Simulation summary

r2SCAN predicts that an In atom (bonded to 5 O; 2.99 Å from the defect) at interstitial H (charge -1; as H on metal; nearest metals Ga at 1.8 Å, In at 1.8 Å, Zn at 2.9 Å, In at 3.0 Å and In at 3.3 Å) in In-Ga-Zn oxide (amorphous, 3:1:2 metal atomic ratio) (remark: such values missed their lab check, which had only other elements; a learned potential made the glass; usually not the lowest form at this charge) has an indium-115 quadrupolar coupling C_Q of -281 MHz and an EFG asymmetry parameter η of 0.43.